ordered Sc0.5Ga0.5N (space group R3m) | r²SCAN | E_f: -1.19 eV per atom
GaAlInP3 (space group Cm) | PBEsol | E_f: -0.38 eV per atom
Zn3Sc2O6 (space group R3m) | PBEsol | E_f: -2.39 eV per atom
CoNiTi2O6 (space group R3) | PBE+U | E_f: -2.62 eV per atom
SbB3N4 (space group Pmm2) | PET-OMat-S (machine-learned potential) (remark: doubtful: it includes the strain energy of another functional's geometry) | E_f: -0.04 eV per atom
Sr2RuNbO6 (space group I4/m) | MACE-MPA-0 (machine-learned potential) | E_f: -2.52 eV per atom
KLaSn2O6 (space group P4/mmm) | PBE (remark: doubtful: it includes the strain energy of another functional's geometry) | E_f: -1.91 eV per atom
TaWMo2P4 (space group Pmm2) | PBE | E_f: -0.67 eV per atom
Er2Ni21B6 (space group Fm-3m) | PBE | E_f: -0.35 eV per atom
PtCu2Al3 (space group P4/mmm) | r²SCAN | E_f: -0.48 eV per atom
Na2NiGeO4 (space group Pc) | PBE+U | E_f: -1.88 eV per atom
ordered Ge0.5Si2.5N4 (space group Pm) | PBE (remark: doubtful: it includes the strain energy of another functional's geometry) | E_f: -0.82 eV per atom
ordered Ga0.5Al0.5N (space group P3m1), P3m1 order with 33% unlike pairs | PBEsol | E_f: -1.07 eV per atom
Mg2SnSiO6 (space group Cm) | vdW-DF-cx (remark: doubtful: it includes the strain energy of another functional's geometry) | E_f: -2.36 eV per atom
NbCo6Ge4Si2 (space group P-6m2) | TPSS (remark: doubtful: it includes the strain energy of another functional's geometry) | E_f: -0.41 eV per atom
NbVReWS8 (space group Pmm2) | LDA | E_f: -0.97 eV per atom
PdNiGeSi (space group Pmn21) | r²SCAN (remark: doubtful: it includes the strain energy of another functional's geometry) | E_f: -0.36 eV per atom
24R-SiC (space group R3m) | LDA | E_f: -0.28 eV per atom; vs experiment: SiC (phase not stated): formation enthalpy = -65.3 kJ/mol (298 K, marked uncertain)
CoNiPI (space group P3m1) | LDA (remark: doubtful: it includes the strain energy of another functional's geometry) | E_f: -0.06 eV per atom
Cd2Zn2S3Se (space group P3m1) | PBEsol | E_f: -0.65 eV per atom
PbSrZr2O6 (space group P4/mmm) | PBEsol (remark: doubtful: it includes the strain energy of another functional's geometry) | E_f: -2.94 eV per atom
PdSe2 (space group Pbca) | rev-vdW-DF2 | E_f: -0.27 eV per atom
MnP-type nickel germanide | PBEsol | E_f: -0.38 eV per atom
Li2CuMn3O8 (space group R-3m) | PBE (remark: doubtful) | E_f: -1.67 eV per atom